DFT results

calcium platinum silicide (Ca$_{3}$Pt$_{4}$Si$_{2}$) [#12], As incorporated on the Si sublattice, 1 out of 6 by HSE06 -> substitutional energy 0.03 eV
clinopyroxene CoGeO$_{3}$, Al incorporated on the Ge sublattice, 1 out of 8 by r2SCAN+rVV10 -> substitutional energy -3.38 eV
Ba2ZrCrO6 [Fm-3m], Mo substituting for Cr, 1 in 4 by r2SCAN (remark: doubtful) -> substitutional energy -2.20 eV
scandium gallium aluminum nitride (Sc$_{2}$GaAl$_{3}$N$_{6}$) [#156], As incorporated on the N sublattice (site 5 of 6), 1 out of 24 by LDA (remark: doubtful: it includes the strain energy of another functional's geometry) -> substitutional energy 6.64 eV
TaMoSSe3 [P3m1], Sb substituting for S (next to 3 Mo), 1 in 6 by optB88-vdW (remark: doubtful: it includes the strain energy of another functional's geometry) -> substitutional energy 2.41 eV
beryllium mercury telluride (BeHg$_{5}$Te$_{6}$) [#8], Ga incorporated on the Hg sublattice (site 1 of 3), 1 out of 15 by r2SCAN -> substitutional energy 0.20 eV
Ba-Ca-Pd compound BaCa$_{3}$Pd [#107], Au incorporated on the Pd sublattice, 1 out of 5 by PET-OMat-S (machine-learned potential) -> substitutional energy -0.16 eV
β-Li$_{3}$TaO$_{4}$, S incorporated on the O sublattice (site 4 of 4), 1 out of 16 by HSE06 (remark: doubtful: it includes the strain energy of another functional's geometry) -> substitutional energy 3.81 eV
hafnium germanide (Hf$_{2}$Ge) [#140], Bi incorporated on the Hf sublattice, 1 out of 16 by PBEsol -> substitutional energy 2.25 eV
rubidium mercury sulfide (Rb$_{6}$HgS$_{4}$) [#186], N incorporated on the S sublattice (8-fold site), 1 out of 16 by r2SCAN+rVV10 (remark: doubtful: it includes the strain energy of another functional's geometry) -> substitutional energy 4.90 eV
2H-TaS$_{2}$ [#194], Pb incorporated on the Ta sublattice, 1 out of 8 by TM (remark: doubtful: it includes the strain energy of another functional's geometry) -> substitutional energy 5.21 eV
C14 TiCr2 [P63/mmc], Pt substituting for Cr (6-fold site), 1 in 24 by PBEsol -> substitutional energy -1.27 eV
magnesium telluride (MgTe$_{2}$) [#58], Sb incorporated on the Te sublattice, 1 out of 32 by HSE06 (remark: doubtful: it includes the strain energy of another functional's geometry) -> substitutional energy 1.49 eV
Ba2In2O5 [Ima2], Tl substituting for In (4-fold site), 1 in 8 by PET-OMat-S+D3(BJ) (machine-learned potential) -> substitutional energy 1.98 eV
Ni2Si3 [P63/mmc], Al substituting for Ni, 1 in 12 by r2SCAN -> substitutional energy 1.83 eV
RbScSe$_{2}$O$_{6}$ [#186], F incorporated on the O sublattice (4-fold site), 1 out of 24 by PBEsol -> substitutional energy -0.33 eV